HSE06-D3(BJ)//r2SCAN+rVV10 with a ωB97M-V cluster correction run on H-terminated Ge(001)-(2×1) except at the reaction site, reaction Si(SiH3)4(g) → Si(SiH3)3* + SiH3* (dissociative adsorption) at the two atoms of one dimer (bare Ge and bare Ge), surface cell area 2.56 nm² (remark: not checked against measurements) finished: adsorption energy before reaction (negative if bound) = -0.80 eV, reaction energy from separated reactants to product = -2.60 eV
rev-vdW-DF2//r2SCAN+rVV10 run on clean anatase (101) face of TiO2, reaction AlMe3 → AlMe2* + Me* (dissociative adsorption), 1.16 nm² surface cell (remark: r2SCAN+rVV10 missed its lab check on barriers) finished: activation energy from the adsorbed state = 0.34 eV, transition-state energy relative to the separated reactants = -1.08 eV, reverse barrier = 0.49 eV
rev-vdW-DF2//r2SCAN+rVV10 run on α-cristobalite SiO2(101) with 4.9 single silanols per nm², etch step (*CH2)2(*O)SiF + HF(g) + H2O(g) → (*CH2)2SiF2 + *OH + H2O(g) (HF breaking the Si-O back bond, with H2O as the proton's relay; CH2 in place of two of the site's O neighbours), 1.63 nm² cell (remark: not checked against measurements; a better way to the gas may need less) finished: energy required to desorb the volatile reaction product = 0.64 eV
r2SCAN+rVV10 run on hydroxylated α-Al2O3(1-102), with 4.1 terminal OH and 4.1 bridging OH per nm², after adsorbing 1.6 HCl per nm², surface unit cell of 1.22 nm² (remark: the starting surface has a lower form) finished: broken back-bond count per simulation cell = 0
RPBE + harmonic transition-state theory on rescaled rev-vdW-DF2 geometries and vibrations run on inward diffusion of Cl at the Al-terminated γ-TiAl(110) surface, indices of the four-atom cell, 1.5 Cl atoms/nm², from its most stable site up to 2.15 Å deep to that 2.15 to 5 Å deep (remark: not checked against measurements; metastable, as a structure with a displaced host atom lies lower; a lower minimum on the outer side makes the barrier from there higher; the saddle leads to a state with a displaced host atom) finished: decadic logarithm of the 200 °C rate coefficient in s⁻¹ = -6.8, decadic logarithm of the 300 °C rate coefficient in s⁻¹ = -3.3, decadic logarithm of the 400 °C rate coefficient in s⁻¹ = -0.8
r2SCAN run on (0001) twin boundary in WC-type TaN, pulled perpendicular to the grain boundary at 0 K with the cross-sectional lattice fixed, 16 sites, minimum width 2.9 Å, boundaries spaced 11 Å (remark: not checked against measurements) finished: Δσ_ideal/σ_ideal,bulk with the bulk reference loaded the same way in its primitive cell = -27.5 %
HISS run on hexagonal GaN, Li_Ga-Ge_Ga complex, total magnetic moment 1 μB for q = 0 and 0 μB for q = -1 (remark: such values missed their lab check) finished: reorganisation energy λ for q = 0, starting at the q = -1 equilibrium geometry = 0.84 eV, dimensionless Huang–Rhys coupling constant S for the defect relaxing in charge state 0 from its charge -1 geometry = 20, effective vibrational quantum ħΩ at charge 0 along the generalized coordinate Q between charge states 0 and -1 = 39 meV, reorganisation energy λ for q = -1, starting at the q = 0 equilibrium geometry = 0.93 eV, dimensionless Huang–Rhys coupling constant S for the defect relaxing in charge state -1 from its charge 0 geometry = 19, effective vibrational quantum ħΩ at charge -1 along the generalized coordinate Q between charge states 0 and -1 = 45 meV
transition-state theory with Eckart tunneling on PBE0-D3(BJ)//ωB97X-D3(BJ) run on the gas-phase abstraction GaF3 + SiCl3 → GaF2 + SiCl3F (remark: overstated, as the saddle lies below the reactants) finished: decadic logarithm of the reaction rate constant in cm³ per molecule per second at 100 °C in the high-pressure limit = -10.8, decadic logarithm of the reaction rate constant in cm³ per molecule per second at 200 °C in the high-pressure limit = -11.6, decadic logarithm of the reaction rate constant in cm³ per molecule per second at 300 °C in the high-pressure limit = -12.1, decadic logarithm of the reaction rate constant in cm³ per molecule per second at 400 °C in the high-pressure limit = -12.4
optB86b-vdW run on a bilayer of MoSSe (Se-Mo-S from the bottom) on MoSSe (S-Mo-Se from the bottom) in AbA AbA stacking, at +2% biaxial strain, sites lettered from the bottom, anions in capitals (remark: not checked against measurements; sensitive to the choice of valence shells) finished: energy relative to AbA BcB stacking = 72.34 meV per unit cell, interlayer spacing d (between the facing atomic planes) = 3.805 Å
r2SCAN molecular dynamics run on monoclinic HfO2(-111), OH-terminated with 2.3 terminal and 2.3 bridging groups per nm², where Cl substitutes for OH at 3.1 per nm², recoil ejection of Hf from the surface, Hf launched straight out along the surface normal, 5×Hf-O + 2×Hf-Cl bonds, 1.83 Å under the highest atom, A = 1.31 nm², T = 0 K (remark: not checked against measurements; may be off, as the trajectory didn't conserve energy well; it passes close to another atom) finished: threshold recoil energy at which the Hf leaves as HfCl2O = 19.8 eV
RPBE//r2SCAN+rVV10 run on Si0.5Ge0.5(100) p(2×2) buckled-dimer surface with 9.8 H atoms nm⁻² adsorbed on the initially clean surface, surface unit cell of 1.23 nm² (remark: a rebuilt layer, which a real surface needn't reach; one random arrangement of the alloy; r2SCAN+rVV10 missed its lab check on level shifts) finished: vacuum level shift relative to the unmodified surface, referenced to the electrostatic potential deep in the slab = -0.18 eV
rev-vdW-DF2 run on bare TiC(100), ordered monolayer of the thiol C8H18S (R-SH → RS* + ½ H2, R = octyl), 3.57 molecules per nm², 1 per cell (remark: this kind of calculation missed its lab check) finished: d_SAM (top uncoated-surface atom to top adsorbate atom, excl. H) = 7.8 Å
r2SCAN run on wurtzite ZnO (P63mc, no. 186), v_Zn-N_O complex, net magnetization 0 μB (q = +3), 1 μB (q = +2), metastable geometry for q = +2 (remark: it has rearranged away from the named sites; the same atoms are lower as another defect; one charge is never the lowest (negative U); from an extrapolated curve; such values missed their lab check) finished: reorganisation energy λ for q = +2, starting at the q = +3 equilibrium geometry = 1.20 eV, dimensionless Huang–Rhys coupling constant S for the defect relaxing in charge state +2 from its charge +3 geometry = 37
r2SCAN run on a-GaZnO (Ga:Zn = 1:1), O atom (bonded to 2 Ga and 1 Zn at 1.81 to 1.95 Å) (the higher in coupling of 2 such), quenched, defect-free, sample ID 4 (remark: such values missed their lab check; a learned potential made the glass) finished: ¹⁷O quadrupole coupling constant (C_Q) = 5.21 MHz, EFG asymmetry parameter η = 0.18
r2SCAN ΔSCF run on a-InGaO (In:Ga = 3:1), metal with a share of the trapped electrons at an O vacancy (charge 0) (remark: not checked against measurements; a learned potential made the glass; most sites may ionize in a larger cell; some sites aren't minima in HSE06; some sites include a lasting rearrangement of the glass) finished: average In 3d chemical shift for indium bonded to 5 O (14 sites, relative to the mean indium binding energy in the defect-free film) = -0.32 eV
RPBE//rev-vdW-DF2 run on decomposition of surface-bound N2H4 to surface-bound NH2NH and H on Mo(321) with 2.7 coadsorbed CH2CHCH2 per nm², 1.11 nm² surface supercell (remark: not checked against measurements; the layer rearranges into a higher form than its reference, and a lower one may exist) finished: energy of reaction with all species adsorbed separately = -0.83 eV
PBEsol on r2SCAN geometries run on ZrC (Fm-3m), Zn migration by the interstitial mechanism (remark: not checked against measurements) finished: barrier to long-range 3D migration = 1.55 eV, highest saddle-point energy along the Zn diffusion path relative to bulk Zn = 7.23 eV
r2SCAN ΔSCF run on amorphous In-Zn oxide (In:Zn = 1:1), metal atom (of those within 4 Å) whose 1s level changes most at an O vacancy (charge +2) (remark: not checked against measurements; a learned potential made the glass; some sites include a lasting rearrangement of the glass) finished: 1σ spread of the Zn 2p core-level binding-energy shift over 17 sites where that atom is Zn = 0.33 eV
r2SCAN run on Mo at the coincidence interface of Ir(111) with cubic (3C) SiC(111) terminated by Si, solute on the most open Ir site, one per 0.77 nm², 4:3 cell match, 30° rotation, SiC strain 1.9% and 1.9% (remark: not checked against measurements; an idealized interface, with no sites tried inside the SiC) finished: segregation energy relative to a substitutional site in bulk Ir (negative = favorable segregation) = 0.09 eV
HSE06 run on interstitial H near the Si(001)/Si4O5N2 interface, depth of 0.0 Å in amorphous Si4O5N2 from interface 1, 1 Si neighbor(s) in charge state +1, 1 Si neighbor(s) in charge state -1 (remark: one site in one model) finished: net magnetic moment (spin only) in charge state +1 = 0.00 μ_B, shortest bond distance from the H atom, to a neighbouring Si, charge state +1 = 1.478 Å, IAO charge of the H atom, charge state +1 = -0.12 e
HSE06 run on tetragonal TiSrO3, point defect W_Ti, charge +1, spin 1/2, about C1 symmetry, nucleus: Ti with 6 O at 1.88 to 2.03 Å, 3.95 Å from the atom with the most spin (remark: hardly checked against measurements for such a metal; much of the isotropic part may be the PAW potential's error; some of the distortion may be the host's own; the orbital term is left out, and may be large) finished: ⁴⁷Ti hyperfine matrix eigenvalue with the smallest absolute value = 2.09 MHz, intermediate-magnitude principal value of the ⁴⁷Ti hyperfine tensor = 2.37 MHz, largest-magnitude principal value of the ⁴⁷Ti hyperfine tensor = 5.32 MHz, core spin-polarisation contribution to the ⁴⁷Ti Fermi contact term = 3.74 MHz
rev-vdW-DF2 run on SiHCl3* scission to SiCl3* + H* on Si-terminated RhSi (011) (MnP structure type, axis convention b < a < c) precovered by 20.2 Rh nm⁻², 1.58 nm² surface supercell (remark: this method missed its lab check on clean surfaces' barriers; an adsorbed state may be short-lived; it may split as it lands; the path may rise further; only an estimate, as no saddle converged; further bonds break past the saddle) finished: E_a from the adsorbed reactant = 0.19 eV
transition-state theory on RPBE with r2SCAN+rVV10's prefactor run on single nickel adatom at the B-type step edge, with its triangular microfacet, on aluminum (111) (remark: the same calculation in r2SCAN+rVV10 missed its lab check on barriers; the adatom is metastable, as it's lower once it enters or rearranges the surface) finished: on-terrace surface-diffusion hopping rate per path at 25 °C = 2e+10 s⁻¹, on-terrace surface-diffusion hopping rate per path at 100 °C = 5.7e+10 s⁻¹
HSE06 on r2SCAN geometries run on amorphous In-Ga-Zn-O (In:Ga:Zn = 3:1:1), O atom (bonded to 3 In and 1 Ga; 2.77 Å from the defect) at an O vacancy holding two H (charge +2; as one H on metal and a hydroxyl; the missing O was bonded to 4 In; nearest metals In at 2.1 Å, In at 2.5 Å, In at 2.6 Å, In at 3.1 Å and In at 3.7 Å) (remark: such values missed their lab check; a learned potential made the glass) finished: ¹⁷O quadrupole coupling constant (C_Q) = -2.84 MHz